{"formula": "the reaction Si2H6* → SiH3SiH2* + H* on Mo(111)", "xc": "harmonic transition-state theory on optB88-vdW//rev-vdW-DF2", "remark": "the same calculation in rev-vdW-DF2 missed its lab check on barriers; it probably has a faster way to split", "log10 of the forward rate constant in s⁻¹ (200 °C)": 12.8, "log10 of the forward rate constant in s⁻¹ (300 °C)": 12.8, "log10 of the forward rate constant in s⁻¹ (400 °C)": 12.9, "log10 of the backward rate constant in s⁻¹ (300 °C, per site at unit coverages)": -0.1, "log10 of the reaction probability per collision from the gas (300 °C)": 0.0}
{"formula": "*CH2C(O)CHC(CH2)O → *CH2C(O)CHC(CH)O + *H over Rh(211)", "xc": "harmonic transition-state theory on optB88-vdW//rev-vdW-DF2", "remark": "the same calculation in rev-vdW-DF2 missed its lab check on barriers", "log10 of the forward rate constant in s⁻¹ (200 °C)": 6.9, "log10 of the forward rate constant in s⁻¹ (300 °C)": 8.0, "log10 of the forward rate constant in s⁻¹ (400 °C)": 8.8, "log10 of the backward rate constant in s⁻¹ (300 °C, per site at unit coverages)": 7.1}
{"formula": "the reaction CH3OH* → CH3O* + H* on Ru(0001) precovered with 1.3 PhEt per nm²", "case": "1.59 nm² cell, PhEt: ethylbenzene", "xc": "harmonic transition-state theory on optB88-vdW//rev-vdW-DF2", "remark": "the same calculation in rev-vdW-DF2 missed its lab check on clean surfaces' barriers", "log10 of the forward rate constant in s⁻¹ (200 °C)": 8.7, "log10 of the forward rate constant in s⁻¹ (300 °C)": 9.4, "log10 of the forward rate constant in s⁻¹ (400 °C)": 9.9, "log10 of the backward rate constant in s⁻¹ (300 °C, per site at unit coverages)": 3.7}
{"formula": "CH3NH2_ad → CH3NH_ad + H_ad on RhSi(011) (MnP-type, Si-terminated, axes b < a < c)", "xc": "harmonic transition-state theory on r²SCAN+rVV10//rev-vdW-DF2", "remark": "the same calculation in rev-vdW-DF2 missed its lab check on barriers", "log10 of the forward rate constant in s⁻¹ (200 °C)": 5.5, "log10 of the forward rate constant in s⁻¹ (300 °C)": 6.8, "log10 of the forward rate constant in s⁻¹ (400 °C)": 7.8, "log10 of the backward rate constant in s⁻¹ (300 °C, per site at unit coverages)": 5.9, "log10 of the reaction probability per collision from the gas (300 °C)": 0.0}
{"formula": "*CH2CH → *C2H2 + *H over Ir(211)", "xc": "harmonic transition-state theory on rev-vdW-DF2", "remark": "this method missed its lab check on barriers", "log10 of the forward rate constant in s⁻¹ (200 °C)": 7.6, "log10 of the forward rate constant in s⁻¹ (300 °C)": 8.5, "log10 of the forward rate constant in s⁻¹ (400 °C)": 9.1, "log10 of the backward rate constant in s⁻¹ (300 °C, per site at unit coverages)": 4.2}
{"formula": "the reaction SiH2F* → SiH2* + F* on Mo/Si-terminated tetragonal MoSi2(110)", "xc": "harmonic transition-state theory on RPBE//rev-vdW-DF2", "log10 of the forward rate constant in s⁻¹ (200 °C)": 4.1, "log10 of the forward rate constant in s⁻¹ (300 °C)": 5.7, "log10 of the forward rate constant in s⁻¹ (400 °C)": 6.9, "log10 of the backward rate constant in s⁻¹ (300 °C, per site at unit coverages)": 7.1}
{"formula": "TiBr2* + H* → TiBr* + HBr* over the Al-terminated γ-TiAl (110) surface", "xc": "harmonic transition-state theory on optB88-vdW//rev-vdW-DF2", "remark": "the same calculation in rev-vdW-DF2 missed its lab check on barriers", "log10 of the forward rate constant in s⁻¹ (200 °C, per site at unit coverages)": -12.8, "log10 of the forward rate constant in s⁻¹ (300 °C, per site at unit coverages)": -8.2, "log10 of the forward rate constant in s⁻¹ (400 °C, per site at unit coverages)": -5.0, "log10 of the backward rate constant in s⁻¹ (300 °C, per site at unit coverages)": 12.0}
{"formula": "NH* + * → H* + N* on Al/Co-terminated CoAl(110), with * a surface site", "xc": "harmonic transition-state theory on RPBE//rev-vdW-DF2", "log10 of the forward rate constant in s⁻¹ (200 °C)": -0.1, "log10 of the forward rate constant in s⁻¹ (300 °C)": 2.3, "log10 of the forward rate constant in s⁻¹ (400 °C)": 4.0, "log10 of the backward rate constant in s⁻¹ (300 °C, per site at unit coverages)": 0.9}
{"formula": "SiH3Cl(ads) → SiH2Cl(ads) + H(ads) on Si-terminated NbSi2(10-12)", "xc": "harmonic transition-state theory on rev-vdW-DF2", "remark": "this method missed its lab check on barriers", "log10 of the forward rate constant in s⁻¹ (200 °C)": 13.0, "log10 of the forward rate constant in s⁻¹ (300 °C)": 13.1, "log10 of the forward rate constant in s⁻¹ (400 °C)": 13.1, "log10 of the backward rate constant in s⁻¹ (300 °C, per site at unit coverages)": 8.9, "log10 of the reaction probability per collision from the gas (300 °C)": 0.0}
{"formula": "reaction of surface-bound MoNF2 with one hydrogen adatom that leaves MoNF and HF adsorbed on the Mo/N-terminated (001) face of beta-phase Mo2N", "xc": "harmonic transition-state theory on r²SCAN+rVV10//rev-vdW-DF2", "remark": "the same calculation in rev-vdW-DF2 missed its lab check on barriers", "log10 of the forward rate constant in s⁻¹ (200 °C, per site at unit coverages)": -6.0, "log10 of the forward rate constant in s⁻¹ (300 °C, per site at unit coverages)": -2.5, "log10 of the forward rate constant in s⁻¹ (400 °C, per site at unit coverages)": -0.1, "log10 of the backward rate constant in s⁻¹ (300 °C, per site at unit coverages)": 10.3}
{"formula": "NHN* dissociation to N2* + H* on the TiN(100) surface exposing both N and Ti", "xc": "harmonic transition-state theory on rev-vdW-DF2", "remark": "this method missed its lab check on barriers; the saddle is mainly another motion than the bond's breaking", "log10 of the forward rate constant in s⁻¹ (200 °C)": 8.0, "log10 of the forward rate constant in s⁻¹ (300 °C)": 9.0, "log10 of the forward rate constant in s⁻¹ (400 °C)": 9.7, "log10 of the backward rate constant in s⁻¹ (300 °C, per site at unit coverages)": 2.4}
{"formula": "AlHI2* dissociation to AlHI* + I* on the RhAl(110) surface exposing both Al and Rh", "xc": "harmonic transition-state theory on r²SCAN+rVV10//rev-vdW-DF2", "remark": "the same calculation in rev-vdW-DF2 missed its lab check on barriers; a bond is so stretched that an adsorbate may be little more than its pieces", "log10 of the forward rate constant in s⁻¹ (200 °C)": 10.4, "log10 of the forward rate constant in s⁻¹ (300 °C)": 10.7, "log10 of the forward rate constant in s⁻¹ (400 °C)": 11.0, "log10 of the backward rate constant in s⁻¹ (300 °C, per site at unit coverages)": 6.2}
{"formula": "TaNCl3* + H* → TaNCl2* + HCl* on the N-terminated ε-TaN(10-11) surface", "xc": "harmonic transition-state theory on r²SCAN+rVV10//rev-vdW-DF2", "remark": "the same calculation in rev-vdW-DF2 missed its lab check on barriers; probably too high; only an estimate, as no saddle converged; a reactant or product has no intact minimum", "log10 of the forward rate constant in s⁻¹ (200 °C, per site at unit coverages)": -18.7, "log10 of the forward rate constant in s⁻¹ (300 °C, per site at unit coverages)": -12.8, "log10 of the forward rate constant in s⁻¹ (400 °C, per site at unit coverages)": -8.6}
{"formula": "the reaction Al(CH3)2I* → Al(CH3)2* + I* on Cu(111)", "xc": "harmonic transition-state theory on r²SCAN+rVV10//rev-vdW-DF2", "remark": "the same calculation in rev-vdW-DF2 missed its lab check on barriers; no saddle was found on the path", "log10 of the forward rate constant in s⁻¹ (200 °C)": 13.0, "log10 of the forward rate constant in s⁻¹ (300 °C)": 13.1, "log10 of the forward rate constant in s⁻¹ (400 °C)": 13.1, "log10 of the backward rate constant in s⁻¹ (300 °C, per site at unit coverages)": 12.8, "log10 of the reaction probability per collision from the gas (300 °C)": 0.0}